We ran HSE06@PBE on a 2D sheet of BiInSe3 (R3m) (2 layers) (remark: doubtful) and found that its ionization energy is 6.16 eV.
When a neutral W-on-Co antisite (next to 8 Co and 4 W) in TaWCo6 (P4/mmm) (under -3.6% of biaxial strain in the (001) plane, 32-atom cell) is calculated with DFT-PBEsol, the mean outward shift of the defect site's first shell of neighbours is 0.055 Å and the largest shift of a host atom is 0.084 Å.